{"formula": "tetragonal ordered KIn0.5Al0.5Te2", "sg": "I-4", "xc": "r²SCAN", "formation enthalpy [eV per atom]": -0.89}
{"formula": "tetragonal Pd3Bi", "sg": "I4/mmm", "xc": "r²SCAN", "formation enthalpy [eV per atom]": -0.23}
{"formula": "orthorhombic Na2TiF6", "sg": "Fddd", "xc": "r²SCAN", "formation enthalpy [eV per atom]": -3.43}
{"formula": "tetragonal RbCu2As4", "sg": "P4_2/mmc", "xc": "r²SCAN+rVV10", "formation enthalpy [eV per atom]": -0.09}
{"formula": "orthorhombic ScCrP", "sg": "Pnma", "xc": "r²SCAN", "formation enthalpy [eV per atom]": -1.00}
{"formula": "orthorhombic Mn2OCl2", "sg": "Fddd", "xc": "r²SCAN+U", "formation enthalpy [eV per atom]": -1.71}
{"formula": "hexagonal LaGdPb", "sg": "P6_3/mmc", "xc": "r²SCAN", "formation enthalpy [eV per atom]": -0.62}
{"formula": "tetragonal Rb2LiAgCl6", "sg": "I4/mmm", "xc": "r²SCAN+rVV10", "formation enthalpy [eV per atom]": -1.55}
{"formula": "Rb8Pd3Au2O6", "sg": "Pmmm", "xc": "r²SCAN", "formation enthalpy [eV per atom]": -0.85}
{"formula": "orthorhombic Rb2PdI3Cl", "sg": "Amm2", "xc": "r²SCAN+rVV10", "formation enthalpy [eV per atom]": -1.22}
{"formula": "triclinic Rh2TeBr4Cl", "sg": "P-1", "xc": "r²SCAN+D4", "formation enthalpy [eV per atom]": -0.59}
{"formula": "Sr2CdP2", "sg": "Cmc21", "xc": "HSEsol", "formation enthalpy [eV per atom]": -1.03}
{"formula": "rhombohedral Sc3SnB4", "sg": "R-3m", "case": "treated as non-magnetic", "xc": "GGA-PBE", "formation enthalpy [eV per atom]": -0.75}
{"formula": "tetragonal Li2MnF6", "sg": "P4_2/mnm", "xc": "r²SCAN+U", "formation enthalpy [eV per atom]": -2.90}
{"formula": "GaO", "sg": "P63/mmc", "xc": "r²SCAN+rVV10", "formation enthalpy [eV per atom]": -1.65}
{"formula": "ZrRh3B2", "sg": "P6/mmm", "xc": "r²SCAN", "formation enthalpy [eV per atom]": -0.68}
{"formula": "LaBiMn2O6", "sg": "R3", "xc": "GGA-PBE", "formation enthalpy [eV per atom]": -2.00}
{"formula": "MnGeN2", "sg": "Pna21", "xc": "GGA-PBEsol", "formation enthalpy [eV per atom]": -0.16}
{"formula": "Ti3Cu", "sg": "Pm-3m", "xc": "GGA-PBE", "formation enthalpy [eV per atom]": 0.01}
{"formula": "hexagonal TiMnP", "sg": "P-62m", "case": "treated as non-magnetic", "xc": "r²SCAN", "formation enthalpy [eV per atom]": -0.94}
{"formula": "rhombohedral Li7P5", "sg": "R3m", "xc": "LAK", "formation enthalpy [eV per atom]": -0.62}
{"formula": "orthorhombic LiMgAu", "sg": "Pnma", "xc": "r²SCAN", "formation enthalpy [eV per atom]": -0.47}
{"formula": "LaCoIr3B4", "sg": "P2", "xc": "r²SCAN", "formation enthalpy [eV per atom]": -0.58}
{"formula": "hexagonal Rb3Fe2Cl9", "sg": "P6_3mc", "xc": "HSE06+D3", "formation enthalpy [eV per atom]": -1.71}
{"formula": "cubic CsW4O12", "sg": "F-43m", "xc": "GGA-PBEsol", "formation enthalpy [eV per atom]": -2.22}
{"formula": "Th4Ni4Si7", "sg": "Cmcm", "xc": "r²SCAN", "formation enthalpy [eV per atom]": -0.86}
{"formula": "rhombohedral MgCoF6", "sg": "R-3", "xc": "r²SCAN+U", "formation enthalpy [eV per atom]": -2.53}
{"formula": "cubic CeCu3Os4O12", "sg": "Im-3", "xc": "r²SCAN+U", "formation enthalpy [eV per atom]": -1.33}
{"formula": "tetragonal BaMnSi2O6", "sg": "I4/m", "xc": "r²SCAN+U", "formation enthalpy [eV per atom]": -2.96}
{"formula": "orthorhombic ZnPH", "sg": "Pmn2_1", "xc": "r²SCAN", "formation enthalpy [eV per atom]": -0.14}
{"formula": "tetragonal Zr3MoO8", "sg": "I-42m", "xc": "r²SCAN", "formation enthalpy [eV per atom]": -3.25}
{"formula": "Ba3Sc4O9", "sg": "R-3m", "xc": "GGA-PBE", "formation enthalpy [eV per atom]": -3.22}